At the PBEsol level, Nb diffusion along the Σ7 (321)[-111] symmetric tilt grain boundary in bcc Mo (remark: the same calculation in r2SCAN missed its lab check) shows a relative stability of substitutional Nb (energy above the lowest-energy Nb state there) of 0.00 eV, a relative energy of the substitutional Nb–vacancy pair on Mo sites, referenced to the most stable Nb state there of 1.43 eV and a relative energy of the Nb interstitial or interstitialcy, referenced to the most stable Nb state there of 1.67 eV. At the PBEsol level, diffusion of Nb along the Rh(111)–α-Al2O3(0001) coincidence boundary, Al2O3 being Al-terminated (3:1 surface unit cells, twist angle 30°, in-plane strain in Al2O3 of -2.2% and -2.2%) (remark: the same calculation in r2SCAN missed its lab check; an idealized interface; the cell's two interfaces act on each other across the thin layer) shows a relative stability of substitutional Nb (energy above the lowest-energy Nb state there) of 0.00 eV.